Calculated properties

Fe2Pt2Ni5, (100) surface slab, about 12 Å thick (on the ordered crystal's own axes), with Pd for the outermost Ni; PBEsol; magnetic moment 0.98 μB/atom
Fe3WB4 (Pc); MACE-MPA-0 (machine-learned potential); shear modulus (Hill average) 125.1 GPa; Young's modulus (Hill average) 316.6 GPa; highest zone-centre vibration of the computed cell 725.2 cm⁻¹; energy of mixing from WB and FeB in the I41/amd structure 106.5 meV/atom; Poisson's ratio (Hill average) 0.265; longitudinal speed of sound in a polycrystal 6.415 km/s
potassium hexafluoroosmate(V) (KOsF6) (R-3), (11-20) face, 11.3 Å film; vdW-DF-C09; ionization potential 7.03 eV
SrAgCrTe3 (P21/m); r²SCAN+rVV10 (remark: doubtful: it includes the strain energy of another functional's geometry); formation energy -0.84 eV/atom
CoAg2Cu3 (P-3m1), (11-20) surface, 8.0 Å film; LDA; density of states within about 0.2 eV of the Fermi level 1.053 states/eV per atom; largest spin moment on one atom 0.000 μB
W2Sn2S7Se (Cm), neutral Se-on-Sn antisite defect (next to 5 S and 1 Se), 36-atom cell; HSE03; density of states within about 0.4 eV of the Fermi level 0.217 states/eV per atom
NiCu2Al2 (R3m); PBEsol; density of states within about 0.4 eV of the Fermi level 0.499 states/eV per atom
(110) ScIrBi surface (F-43m), 11.3 Å film; vdW-DF3-opt1; work function 4.17 eV
(100) BaBiS2F surface (P4/nmm), 4.2 Å film; HISS+SOC (remark: doubtful: it includes the strain energy of another functional's geometry); surface energy 0.24 J/m2
BaY2O4 (Cmcm), neutral H interstitial, 28-atom cell; r2SCAN; largest shift of a host atom 0.233 Å
(001) Nb3WMo8 surface (Immm), 9.5 Å film; r2SCAN; work function 4.08 eV
Bi3Te2S (P-3m1), Cd substituting for Bi (next to 3 Bi), 1 in 18; rVV10 (remark: doubtful: the moment doesn't fit the electron count, so bands are partly filled on this k-mesh); net spin moment of the cell 0.636 μB; largest spin moment on one atom 0.061 μB